r2SCAN meta-GGA predicts that Mn at the Σ9 (221)[1-10] symmetric tilt grain boundary in fcc Cu (one solute atom per 0.77 nm²) (remark: this method missed its lab check) has a segregation energy from a substitutional site in bulk Cu (negative if bound) (most stable site) of -0.11 eV.

GGA-PBEsol gives Ti at the coincidence interface of Cu(111) with N-terminated TiN(111) (one solute atom per 0.66 nm², matched at 4:3 surface cells, rotated by 30°, TiN strained by -2.4% and -2.4%) (remark: not checked against measurements; an idealized interface, with no sites tried inside the TiN; the two sides sheared, so it depends on the coverage) a segregation energy from a substitutional site in bulk Cu (negative if bound) (most stable site) of -2.75 eV.

r2SCAN meta-GGA predicts that Si at the Cu/TaN coincidence phase boundary, (111) plane of Cu against the Ta-terminated (0001) plane of WC-type TaN (substitution at the most open Cu site, coverage one solute per 0.66 nm², 4 and 3 surface cells matched, relative rotation 30°, TaN strained -0.6% and -0.6%) (remark: not checked against measurements; an idealized interface, with no sites tried inside the TaN) has a segregation energy from a substitutional site in bulk Cu (negative if bound) of -0.31 eV.

r2SCAN meta-GGA predicts that S impurity at the coincidence interface of (111)-oriented Cu and (0001)-oriented Ru (on the Cu site 0.6 Å from the interface, 1 solute atom per 0.72 nm², 13:12 surface cell match, 16.1° rotation, Ru strained by -2.7% and -2.7%) (remark: not checked against measurements; an idealized interface, with no sites tried inside the Ru) has a segregation energy from a substitutional site in bulk Cu (negative if bound) of -0.55 eV.

RPBE gives Mn at the coincidence interface of Cu(111) with bcc Ta(110) (Γ = 1/0.78 atoms/nm², 14:10 interface supercell, twisted by 10.2°, Ta lattice strained 3.1% and -2.7%) (remark: not checked against measurements; an idealized interface, with no sites tried inside the Ta) a segregation energy from a substitutional site in bulk Cu (negative if bound) (most stable site) of -0.15 eV.

r2SCAN meta-GGA gives F at the coincidence interface of Cu(111) with O-terminated α-quartz SiO2(0001) (one solute atom per 0.66 nm², matched at 4:1 surface cells, rotated by 0°, SiO2 strained by 2.8% and 2.8%) (remark: not checked against measurements; an idealized interface, with no sites tried inside the SiO2) a segregation energy from a substitutional site in bulk Cu (negative if bound) (most stable site) of -2.06 eV.